Calculated properties

TaNbN₂ (P6̄m2), (112̄0) surface plane, 8.8 Å thick film; DFT (LDA); vacuum work function 4.49 eV